Calculated properties

Within HISS, an O vacancy near the interface of orthorhombic Hf0.5Zr0.5O2(100) on amorphous Al2O3 (0.1 Å into the amorphous Al2O3 from interface 2, at a site bonded to 2 Al + 1 Hf + 1 Zr) (remark: one site in one model; a lower structure may be missing; the same calculation in HSE06 missed its lab check) is found to have an Et − EV (+2/0, o-Hf0.5Zr0.5O2) of 4.95 eV.